Crystal, Symmetry, System, Method, Remark, Result
monoclinic HfO2, P21/c, "interstitial H next to interstitial O, charge 0, spin 1/2, about C1 symmetry, nucleus: Hf with 7 O at 2.04 to 2.24 Å, 4.32 Å from the atom with the most spin", PBEsol on HSE06 geometries, this charge is never the stable one, Voronoi spin population of the atom 0.004 electrons
diamond cubic Si, Fd-3m, "S on Si's site next to interstitial C, charge +1, spin 1/2, about Cs symmetry, nucleus: Si with 1 S at 2.26 Å and 3 Si at 2.32 to 2.38 Å, 3.25 Å from the atom with the most spin, mean of 2 alike", DD-PBE0 on HSE06 geometries, -, Voronoi spin population of the atom 0.028 electrons
4H-silicon carbide, -, "substitutional Zn impurity at the Si site (ZnSi), 4H polytype, charge 0, spin 1, on the hexagonal site of Si, about Cs symmetry, nucleus: Si with 4 C at 1.85 to 1.89 Å, 1.85 Å from the atom with the most spin, mean of 2 alike", r2SCAN on HSE06 geometries, -, Voronoi spin population of the atom 0.004 electrons
β-silicon nitride, -, "C–vacancy defect pair (CSi–VSi), charge 0, spin 1, about C1 symmetry, nucleus: Si with 4 N at 1.72 to 1.74 Å, 1.72 Å from the atom with the most spin", HSE, the ground state is unsure, Voronoi spin population of the atom 0.002 electrons; spin-up minus spin-down s occupation in the atom's PAW sphere -0.003 electrons; integrated p spin density inside the atomic PAW sphere -0.006 electrons; d-projected spin magnetization within the atom's PAW sphere 0.008 electrons